CdZn2Se2Te (space group P3m1) by PBEsol -> formation energy -0.53 eV per atom
TiRhAs, (110) film, about 8 Å thick (on the ordered crystal's own axes), with Bi for the outermost As by r2SCAN -> calculated band gap 0.00 eV
LaOs2GaCuC (space group P4mm) by MS1 (remark: doubtful: it includes the strain energy of another functional's geometry) -> energy of mixing from LaOs2Ga2C and LaOs2Cu2C in the P4/mmm structure -79.67 meV/atom
Sc-Co-Ni compound Sc4CoNi3 (space group No. 123), Al_{Ni} defect (site 2 of 2), site fraction 1/12 by PBEsol -> substitution energy 0.36 eV
strontium yttrium fluoride (SrY2F8) (space group No. 123), Y_{i}^{0} defect, periodic cell with 33 atoms by SCAN+rVV10 -> net spin moment of the cell 1 μB, largest spin moment on one atom 0.270 μB
Sc4SiTe3 (space group No. 13) by HSEsol -> density of states within about 0.4 eV of the Fermi level 0.355 states/eV per atom
Y-Fe-Ga compound Y2FeGa6 (space group No. 225), (111) surface, 19.8 Å slab by PBEsol -> density of states within about 0.2 eV of the Fermi level 0.512 states/eV per atom, spin polarisation near the Fermi level -32.91 %, largest spin moment on one atom 1.899 μB
Sr-Mg-Ag-In compound SrMgAg2In2 (space group No. 164), (11-20) surface, 9.4 Å slab by WC -> calculated band gap 0.00 eV
Ru-Ni-Cu compound RuNiCu2 (space group No. 160), (11-20) surface, 3.9 Å slab by HSE06 (remark: doubtful: it includes the strain energy of another functional's geometry) -> surface energy 1.62 J/m²
Pd2AgAuSb8 (space group I4/mmm) by rMS-RPBEl -> volume 24.9 Å³ per atom
rubidium palladium selenide (Rb2PdSe2) (space group No. 71), (100) surface, 7.6 Å slab by r2SCAN -> surface energy 0.66 J/m²
potassium sodium bismuth bromide (KNa2BiBr6) (space group No. 146), Zn_{Na} defect (site 2 of 2), site fraction 1/6 by vdW-DF-C09 (remark: doubtful: it includes the strain energy of another functional's geometry) -> substitution energy 3.59 eV